GGA-PBE run on D019 Co3Nb, (0001) face, 6.2 Å thick layer finished: D(E) averaged from about 0.2 eV below to about 0.2 eV above EF = 1.890 states/eV per atom
GGA-PBE run on ordered Hf0.5Ti0.5Si2 (space group P2/c, no. 13), (0 0 1) face, 4.2 Å thick layer (remark: doubtful) finished: D(E) averaged from about 0.2 eV below to about 0.2 eV above EF = 0.417 states/eV per atom
GGA-PBEsol run on Al4Ni3Pt (space group Cmmm, no. 65) finished: D(E) averaged from about 0.2 eV below to about 0.2 eV above EF = 0.398 states/eV per atom, Hill-averaged shear modulus GH = 69.84 GPa, E_Hill = 185.5 GPa, Poisson's ratio (Voigt–Reuss–Hill average) = 0.328, polycrystalline P-wave velocity = 5.833 km s⁻¹, transverse elastic wave velocity in the polycrystal = 2.951 km s⁻¹
GGA-PBEsol run on TaN, (10-10)-oriented slab, t ≈ 8 Å, outermost Ta atoms replaced with Hf finished: D(E) averaged from about 0.2 eV below to about 0.2 eV above EF = 0.348 states/eV per atom
GGA-PBE run on Sr3CrN3 (space group P63/m), (0001) surface, 7.9 Å film (remark: doubtful) finished: D(E) averaged from about 0.2 eV below to about 0.2 eV above EF = 0.327 states/eV per atom
DFT-LDA run on Pt2Mo-type Ni2V (space group Immm, no. 71), (1 0 0) face, 6.2 Å thick layer finished: D(E) averaged from about 0.2 eV below to about 0.2 eV above EF = 1.196 states/eV per atom
GGA-PBEsol run on ordered Zr0.5Ti0.5N (space group C2/m, no. 12), (0 1 0) face, 9.3 Å thick layer finished: D(E) averaged from about 0.2 eV below to about 0.2 eV above EF = 0.341 states/eV per atom
GGA-PBE run on HfTa2Si6 (space group C222, no. 21), (0 0 1) face, 13.3 Å thick layer finished: D(E) averaged from about 0.2 eV below to about 0.2 eV above EF = 0.441 states/eV per atom
GGA-PBEsol run on In (space group I4/mmm, no. 139) finished: D(E) averaged from about 0.2 eV below to about 0.2 eV above EF = 0.469 states/eV per atom, average vF = 14.88 10⁵ m/s
r2SCAN+rVV10 run on TiSi (space group Cmmm, no. 65), (1 0 0) face, 9.0 Å thick layer finished: D(E) averaged from about 0.2 eV below to about 0.2 eV above EF = 0.711 states/eV per atom
PBE+D3(BJ) run on YCBr (space group C2/m, no. 12) finished: D(E) averaged from about 0.2 eV below to about 0.2 eV above EF = 0.275 states/eV per atom
RPBE run on hcp Ru (space group P63/mmc), (0001) surface, 6.4 Å film finished: D(E) averaged from about 0.2 eV below to about 0.2 eV above EF = 0.977 states/eV per atom
GGA-PBEsol run on B2 HfCo (space group Pm-3m), (110) surface, 11.0 Å film (remark: not the ground state) finished: D(E) averaged from about 0.2 eV below to about 0.2 eV above EF = 0.775 states/eV per atom, largest atomic spin magnetic moment = 0.000 μ_B
GGA-PBEsol run on W5Mo (space group Cmmm), (010) surface, 6.8 Å film (remark: doubtful) finished: D(E) averaged from about 0.2 eV below to about 0.2 eV above EF = 0.953 states/eV per atom
GGA-PBEsol run on SnTiSe4 (space group C2/m, no. 12), 2D sheet, 2-layer-thick film finished: D(E) averaged from about 0.2 eV below to about 0.2 eV above EF = 0.232 states/eV per atom
GGA-PBE run on TiRuNiAl (space group P4mm), (110) surface, 8.7 Å film finished: D(E) averaged from about 0.2 eV below to about 0.2 eV above EF = 0.493 states/eV per atom